| Crystal | Space group | System | Method | Remark | Result | lab value |
|---|---|---|---|---|---|---|
| wurtzite CdSe | No. 186 | +2% axial strain along [1-100] at fixed cross-section | GW (G0W0 from PBEsol) | - | calculated lowest direct bandgap 1.145 eV | unstrained CdSe (hexagonal, P63mc): band gap = 1.75 eV |
| GaIn<sub>2</sub>Na<sub>3</sub>O<sub>6</sub> | No. 162 | -1% strain applied along the [0001] axis | hybrid DFT (HSE06) | - | calculated band gap E<sub>g</sub> 3.9 eV | - |
| Hf<sub>3</sub>MgO<sub>4</sub> | No. 221 | - | WC | - | electronic density of states near the Fermi level (within about 0.2 eV) 0.532 states/eV per atom | - |
| Pb3CdS2Se2 | R3m | -4.5% uniaxial strain along [11-20], other dimensions held | DFT (PBEsol) | without LO-TO splitting | ω<sub>max</sub>(Γ) 247 cm⁻¹ | - |